compound & symmetry & system & functional & relative contribution of adsorbed nitrogen to the ballistic conductance [%] & ballistic conductance projected onto layer 1 from the top, normalized to the total [%] & ballistic conductance projected onto layer 2 from the top, normalized to the total [%] & ballistic conductance projected onto layer 3 from the top, normalized to the total [%] & ballistic conductance projected onto layer 4 from the top, normalized to the total [%] \\
\hline
cubic iridium & Fm-3m, cubic & freestanding 0.77 nm (100) film, 4 atomic layers, with 6.7 N atoms/nm² adsorbed in an ordered layer on the top face, 300 K, current along [011], by projection on atomic spheres & r²SCAN & 1.5 & 20.3 & 23.6 & 25.1 & 29.5 \\